Calculated properties

compound	space group	system	theory	remark	result
W2Al2SO7	Imm2	-	r2SCAN	-	average distance between S and its 3 nearest neighbours 2.292 Å
Ga4AlP5	I-4, No. 82	fixed Ga4AlAs5 cell	M06-2X	-	calculated electronic band gap 4.37 eV
In2GaTe2Se	P-3m1, No. 164	(11-20) biaxial strain, ε = +3%	r2SCAN	-	(11-20) out-of-plane strain -2.434 %
Cu2SnSiO6	Pmm2, No. 25	-	HSE06+D3(BJ)	not the ground state	me* 0.47 mₑ
Ca4SeTe3	Cmmm	-	WC	doubtful	me* 0.34 mₑ
NiCuIn4	P4/mmm, No. 123	-	PBEsol	-	average DOS within approximately ±0.2 eV of the Fermi level 0.352 states/eV per atom
Zr6WPt	I4/mmm, No. 139	pressure: 3 GPa	EAM (force field)	doubtful: it relaxed to a cell whose proportions differ from the given one's by over 8%; without LO-TO splitting	highest Γ-point phonon frequency 212 cm-1
Pb6S5	C2/m, No. 12	-	mBEEF	doubtful: it includes the strain energy of another functional's geometry	ΔHf -0.40 eV per atom